{"formula": "KSr2PuBr8", "sg": "P2/m", "xc": "r2SCAN+U", "average volume per atom [Å^3/atom]": 38.4}
{"formula": "SrPt2O4", "sg": "P-1", "xc": "r2SCAN", "elastic stiffness constant C44 [GPa]": 53.9, "elastic stiffness constant C55 [GPa]": 54.2, "elastic stiffness constant C66 [GPa]": 63.4, "elastic stiffness constant C14 [GPa]": 15.4, "elastic stiffness constant C15 [GPa]": -11.1, "elastic stiffness constant C16 [GPa]": 20.6}
{"formula": "Rb3La3ZrTe8", "sg": "R-3m", "xc": "r2SCAN+rVV10", "average volume per atom [Å^3/atom]": 41.5}
{"formula": "InGa2As3", "sg": "Cc", "xc": "GW (G0W0@r2SCAN)", "calculated energy band gap [eV]": 1.02}
{"formula": "Y2IrB6", "sg": "Pbam", "xc": "r2SCAN", "Y-4d N(E_F) per eV per Y atom": 0.43, "Ir-5d N(E_F) per eV per Ir atom": 0.62, "B-2p N(E_F) per eV per B atom": 0.12}
{"formula": "LiAcTh2N4", "sg": "Cmcm", "xc": "r2SCAN with spin–orbit coupling", "r2SCAN band gap with spin-orbit coupling [eV]": 0.58}
{"formula": "MgAg2Zn3", "sg": "C2/m", "xc": "r2SCAN", "4d orbital population per Ag atom (occupied states)": 9.9, "occupied Ag 4d band center relative to the Fermi level [eV]": -5.56, "3d orbital population per Zn atom (occupied states)": 10, "occupied Zn 3d band center relative to the Fermi level [eV]": -7.86}
{"formula": "Sr2NiPdAl4", "sg": "Amm2", "xc": "r2SCAN", "average volume per atom [Å^3/atom]": 21.7}
{"formula": "KCa2PuBr8", "sg": "P2/m", "xc": "r2SCAN+rVV10", "conduction-band effective mass [m0]": 33.00}
{"formula": "BaCuFeCmO5", "sg": "P4mm", "xc": "r2SCAN+U", "average partial charge on barium by Bader partitioning [e]": 1.58, "average partial charge on copper by Bader partitioning [e]": 1.10, "average partial charge on iron by Bader partitioning [e]": 1.78, "⟨q_Bader⟩(Cm) [e]": 2.11, "average partial charge on oxygen by Bader partitioning [e]": -1.31}
{"formula": "Zr3Cu4Ge6", "sg": "I4/mmm", "xc": "r2SCAN", "interband ε_2 at 3 eV": 15, "interband ε_2 at 5 eV": 11}
{"formula": "SrSiH", "sg": "R-3m", "xc": "r2SCAN", "mean Sr Bader volume [Å^3]": 19.7, "mean Si Bader volume [Å^3]": 25.9, "mean H Bader volume [Å^3]": 14.1}
{"formula": "NaCuAsO4", "sg": "P21/c", "xc": "r2SCAN", "modulus of rigidity (G) [GPa]": 44.0, "elastic modulus (E) [GPa]": 113, "Poisson ratio (ν)": 0.29, "D_calc [g/cm³]": 4.46, "incompressibility K [GPa]": 83.3, "universal elastic anisotropy (A_U)": 0.37}
{"formula": "AgCo2Se4", "sg": "Fd-3m", "xc": "r2SCAN", "Ag-4d N(E_F) per eV per Ag atom": 0.20, "Co-3d N(E_F) per eV per Co atom": 0.51, "Se-4p N(E_F) per eV per Se atom": 0.48}
{"formula": "La2Rh6P", "sg": "Fm-3m", "xc": "r2SCAN", "saturation magnetic polarisation J_s [T]": 0.060, "spin polarization ratio at the Fermi level [%]": 0.0}
{"formula": "Zr5HgIn4", "sg": "P4/mmm", "xc": "r2SCAN", "N(E_F) with SOC [per eV per atom]": 0.60}
{"formula": "RbAg2VS4", "sg": "Ama2", "xc": "r2SCAN+rVV10 shifted to the HSE06 gap", "refractive index n_a at 589 nm": 2.89, "n (E ∥ b, λ = 589 nm)": 3.05, "refractive index at 589 nm for light polarized along c": 3.00}
{"formula": "Nb4AuSiC2", "sg": "P-6m2", "xc": "r2SCAN", "density of states at the Fermi energy [per eV per atom]": 0.48}
{"formula": "Sr2W3O10", "sg": "C2/m", "xc": "r2SCAN+U", "average partial charge on strontium by Bader partitioning [e]": 1.70, "average partial charge on tungsten by Bader partitioning [e]": 2.97, "average partial charge on oxygen by Bader partitioning [e]": -1.23}
{"formula": "Cs3PbCd2Br9", "sg": "P-3m1", "xc": "r2SCAN+rVV10", "barycentre of the filled part of the Cd 4d band referenced to the valence band edge E_v [eV]": -7.82, "4p orbital population per Br atom (occupied states)": 5.6, "barycentre of the filled part of the Br 4p band referenced to the valence band edge E_v [eV]": -1.78}
{"formula": "TlPbLaBr6", "sg": "P-31c", "xc": "r2SCAN+rVV10", "DOS effective mass m_d* of the conduction band [m0]": 25, "effective density of states in the conduction band at 300 K [per cm³]": 3.2e+21, "energy separation between the two lowest conduction bands [eV]": 0.00, "effective mass of a hole (m*_h) [m0]": 1.0, "m_dh* [m0]": 0.98, "N_V (300 K) [per cm³]": 2.5e+19}
{"formula": "Sr2Pt3Ga4Ge", "sg": "P-4m2", "xc": "r2SCAN", "resistivity × MFP, worst axis [×10⁻¹⁶ Ω m²]": 59.9}
{"formula": "Ca3Ag2Sn2P4", "sg": "P-3m1", "xc": "r2SCAN+rVV10", "elastic stiffness constant C11 [GPa]": 114, "elastic stiffness constant C12 [GPa]": 61.1, "elastic stiffness constant C13 [GPa]": 20.0, "elastic stiffness constant C33 [GPa]": 62.0, "elastic stiffness constant C44 [GPa]": 13.2, "elastic stiffness constant C14 [GPa]": -0.7}
{"formula": "CaZrSb", "sg": "P4/nmm", "xc": "r2SCAN+rVV10", "EFG V_zz (Ca) [×10²¹ V/m²]": -1.85, "asymmetry parameter of the electric field gradient at Ca": 0.00, "Ca NQCC (absolute value) [MHz]": 1.83, "Ca NQR frequency ν_NQR (highest line) [MHz]": 0.391, "EFG V_zz (Zr) [×10²¹ V/m²]": 3.07, "asymmetry parameter of the electric field gradient at Zr": 0.00}